Simulation summary

WC run on tetragonal Ag1 K5 O2 Se1 (space group P4/mmm, tetragonal) finished: C13 = 17.31 GPa, C33 = 69.54 GPa, C44 = 8.12 GPa, isotropic Poisson ratio (VRH) = 0.308, polycrystalline longitudinal sound velocity = 4.110 km s⁻¹, aggregate shear-wave velocity V_S = 2.165 km s⁻¹
PBEsol run on GdPt3Ge (space group P4mm) finished: C13 = 92.09 GPa, C33 = 202.5 GPa, C44 = 39.99 GPa, largest single-site spin moment (m_max) = 6.940 Bohr magnetons, isotropic Poisson ratio (VRH) = 0.319, polycrystalline longitudinal sound velocity = 3.758 km s⁻¹
r²SCAN+D3(BJ) run on rhombohedral Cd1 Se1 (space group R-3m, rhombohedral) finished: C13 = 12.09 GPa, C33 = 29.26 GPa, C44 = 8.79 GPa, isotropic Poisson ratio (VRH) = 0.317 [experimental value: Cd1 Se1 (P63mc): Poisson's ratio 0.37]
r2SCAN run on rhombohedral Ca1 P1 Te1 Y1 (space group R3m, rhombohedral) finished: C13 = 35.25 GPa, C33 = 102.4 GPa, C44 = 44.89 GPa, isotropic Poisson ratio (VRH) = 0.219, polycrystalline longitudinal sound velocity = 5.103 km s⁻¹, aggregate shear-wave velocity V_S = 3.060 km s⁻¹
PBEsol run on KHfS2 (space group R-3m) finished: C13 = 38.91 GPa, C33 = 111.0 GPa, C44 = 43.73 GPa, isotropic Poisson ratio (VRH) = 0.241, polycrystalline longitudinal sound velocity = 4.640 km s⁻¹, aggregate shear-wave velocity V_S = 2.712 km s⁻¹
vdW-DF-C09 run on tetragonal ordered AlAs0.25Sb0.75 (space group I-42m, tetragonal) finished: C13 = 43.55 GPa, C33 = 85.60 GPa, C44 = 39.86 GPa, isotropic Poisson ratio (VRH) = 0.273, Vickers hardness (empirical model) = 4.660 GPa, polycrystalline longitudinal sound velocity = 4.925 km s⁻¹
r2SCAN run on rhombohedral C1 Ga1 Ti2 (space group R3m, rhombohedral) finished: C13 = 62.97 GPa, C33 = 290.3 GPa, C44 = 99.13 GPa, isotropic Poisson ratio (VRH) = 0.196, polycrystalline longitudinal sound velocity = 7.429 km s⁻¹, aggregate shear-wave velocity V_S = 4.568 km s⁻¹
PBEsol run on hexagonal F1 Sc1 Se1 (space group P63mc, hexagonal) finished: C13 = 55.73 GPa, C33 = 138.4 GPa, C44 = 34.91 GPa, isotropic Poisson ratio (VRH) = 0.305, polycrystalline longitudinal sound velocity = 5.407 km s⁻¹, aggregate shear-wave velocity V_S = 2.865 km s⁻¹
PBEsol+D3 run on hexagonal As1 Br1 Se1 (space group P63mc, hexagonal) finished: C13 = 17.93 GPa, C33 = 43.78 GPa, C44 = 15.61 GPa, isotropic Poisson ratio (VRH) = 0.261
r2SCAN run on Al6P2AsSb3 (space group P3m1) finished: C13 = 31.97 GPa, C33 = 146.8 GPa, C44 = 30.52 GPa, isotropic Poisson ratio (VRH) = 0.261, Vickers hardness (empirical model) = 5.736 GPa, polycrystalline longitudinal sound velocity = 5.679 km s⁻¹
PBEsol run on rhombohedral Ge2 Li1 (space group R-3m, rhombohedral) finished: C13 = 9.70 GPa, C33 = 47.57 GPa, C44 = 22.89 GPa, isotropic Poisson ratio (VRH) = 0.194, polycrystalline longitudinal sound velocity = 3.948 km s⁻¹, aggregate shear-wave velocity V_S = 2.432 km s⁻¹
r2SCAN run on hexagonal Au1 Si1 (space group P63/mmc, hexagonal) finished: C13 = 80.05 GPa, C33 = 231.7 GPa, C44 = 9.24 GPa, isotropic Poisson ratio (VRH) = 0.419, polycrystalline longitudinal sound velocity = 3.727 km s⁻¹, aggregate shear-wave velocity V_S = 1.393 km s⁻¹
PBEsol run on rhombohedral Ag3 Nb1 S3 Se1 (space group R3m, rhombohedral) finished: C13 = 22.43 GPa, C33 = 38.88 GPa, C44 = 20.37 GPa, isotropic Poisson ratio (VRH) = 0.289, polycrystalline longitudinal sound velocity = 3.218 km s⁻¹, aggregate shear-wave velocity V_S = 1.753 km s⁻¹
PBEsol run on γ-TiAl (space group P4/mmm, tetragonal) finished: C13 = 91.16 GPa, C33 = 175.8 GPa, C44 = 120.0 GPa, isotropic Poisson ratio (VRH) = 0.254, polycrystalline longitudinal sound velocity = 7.389 km s⁻¹, aggregate shear-wave velocity V_S = 4.244 km s⁻¹ [experimental value: TiAl (γ, P4/mmm): Poisson's ratio 0.238]
r2SCAN run on trigonal Co1 In3 Ni2 (space group P-3m1, trigonal) finished: C13 = 74.18 GPa, C33 = 232.3 GPa, C44 = 41.59 GPa, largest single-site spin moment (m_max) = 1.537 Bohr magnetons, isotropic Poisson ratio (VRH) = 0.325, polycrystalline longitudinal sound velocity = 4.520 km s⁻¹
PBEsol run on trigonal Bi1 Ga1 O6 Te1 (space group P312, trigonal) finished: C13 = 95.61 GPa, C33 = 177.4 GPa, C44 = 73.03 GPa, isotropic Poisson ratio (VRH) = 0.306, polycrystalline longitudinal sound velocity = 5.662 km s⁻¹, aggregate shear-wave velocity V_S = 2.996 km s⁻¹